Calculated properties

According to r²SCAN, against HSE06's band edges, tin at the silicon position (Sn(Si)) in sinoite (Si₂ON₂) has a defect's donor level, below the conduction-band bottom of 6.20 eV, a defect's acceptor level, above the valence-band top of 4.74 eV and a defect's deepest level, from the nearer band edge of 1.87 eV.
According to r²SCAN, against HSE06's band edges, lead at the selenium position (Pb(Se)) in monoclinic Ag₂HgSiSeS₃ (space group Cm) has a defect's donor level, below the conduction-band bottom of 0.75 eV and a defect's deepest level, from the nearer band edge of 0.59 eV.